Computed values

- amorphous In-Ga-Zn-O (In:Ga:Zn = 1:3:6), Zn atom (bonded to 4 O; 3.30 Å from the defect) at an O vacancy (charge +2; the missing O was bonded to 1 Ga and 2 Zn; nearest metals Ga at 1.8 Å, Zn at 2.6 Å, Zn at 3.0 Å, Zn at 3.3 Å and Zn at 3.5 Å): HSE06 on r2SCAN geometries (remark: such values missed their lab check; a learned potential made the glass; includes a lasting rearrangement of the glass) C_Q (e²qQ/h) of ⁶⁷Zn 19.3 MHz